## ordered Mg1.5Zn1.5Se2O [R32, no. 155]
PBEsol+D3 results
computed Eg: 0.00 eV

## Hf3InN2 [P63/mmc, no. 194], Fe(In), 1 in 6
r²SCAN results
average DOS within approximately ±0.4 eV of the Fermi level: 0.402 states/eV per atom
near-EF spin polarization: 11.34 %
M_tot per cell: 2.643 Bohr magnetons
largest local spin magnetic moment μ_spin: 3.146 Bohr magnetons

## ordered Rb1.5KLi0.5Bi [R-3m, no. 166]
HSE06 results
formation energy: -0.44 eV per atom

## Mg5CdS6, slab cut parallel to the (010) plane, about 11 Å thick ({110} on the underlying cubic axes)
HSE06 results
computed Eg: 2.44 eV

## CaWO4 [I41/a], Zr substituting for Ca, 25% Zr
HSE06 results
remark: doubtful: the moment doesn't fit the electron count, so bands are partly filled on this k-mesh
computed largest gap near EF: 3.101 eV
computed occupied-unoccupied gap: 0.000 eV
M_tot per cell: 1.5 Bohr magnetons
largest local spin magnetic moment μ_spin: 0.489 Bohr magnetons

## WMo3S3Se5 [Pm], P substituting for S (site 1 of 3), 1 in 6
SevenNet-l3i5+D3(BJ) (machine-learned potential) results
substitution energy E_sub: 0.99 eV

## alpha-lithium magnesium nitride [F-43m, no. 216], (110)-oriented surface, 5.3 Å film
sX-LDA results
remark: doubtful: it includes the strain energy of another functional's geometry
surface formation energy: 1.71 J m-2

## Bi3SbTe2 [C2/c, no. 15], (010)-oriented surface, 13.9 Å film
vdW-DF-cx results
computed Eg: 0.00 eV